Calculated properties

Calculations on the band of the bend of OH bonded to two Ir (2 modes per cell) at the reacting site before the step OH* → O* + H* (earlier: OH is adsorbed alone) on bare Ir(111) (1.0 nm² cell) with DFT (PBEsol) (remark: such values missed their lab check in r2SCAN+rVV10) yield an intensity-weighted band center in the harmonic approximation of 718 cm⁻¹.